DFT results

Within DFT (PBEsol), orthorhombic GeHSr (space group Cmcm, #63) is found to have a ΔE_f of -0.54 eV/atom.
cubic BePdSi (space group F-43m, #216) was studied in DFT (r2SCAN), where its ΔE_f equals -0.20 eV/atom.